Computed values

crystal, symmetry, system, functional, remark, bulk modulus [GPa], experiment
Zn₇S₂Te₅, "R3m, #160", -, MACE-MPA-0 (machine-learned potential), -, 46, -
GaV₄GeC₂, "P6̄m2, #187", -, MACE-MPA-0 (machine-learned potential), -, 177, -
Pd₃Ni₃V₂, "Fmmm, #69", in the V₂Pd₃Au₃ lattice, r2SCAN meta-GGA, doubtful, 46, -
MnCu₂Pt₂, "R3̄m, #166", in the Pt₂Cu₂Al lattice, r2SCAN meta-GGA, -, 187, -
SrCaNI, P63mc, -, PET-OMat-S (machine-learned potential), -, 45, -
Al₂NiRhFe₂Ti₂, "P4̄m2, #115", -, PET-OMat-S (machine-learned potential), -, 180, -
cubic CsPbCl3, Pm-3m, -, MACE-MPA-0 (machine-learned potential), -, 21, "bulk modulus = 20.5 GPa (cubic perovskite, single crystal, 323 K, adiabatic, Hill average from single-crystal elastic constants, ultrasonic pulse)"
InBiCl₆, "R3̄, #148", -, BEEF-vdW, -, 23, -
SrPt2O6, P-31m, -, r2SCAN meta-GGA, -, 100, -
Pb₂ZnS₂Se, "C2, #5", -, DFT (PBEsol), -, 51, -
Fe₅Sc, "P6/mmm, #191", -, MACE-MPA-0 (machine-learned potential), -, 124, -
Lu₃LaAs₄, "Cmmm, #65", -, PET-OMat-S (machine-learned potential), -, 77, -
NiMg₃O₄, "Cmmm, #65", -, r2SCAN meta-GGA, -, 178, -
TiPtSi, Pnma, -, DFT (PBEsol), -, 206, -
AuMo₃, "Pm3̄n, #223", -, HSE03, -, 268, -
Ir₂CoMoZr₂Si₃, "Amm2, #38", -, MACE-MPA-0 (machine-learned potential), -, 212, -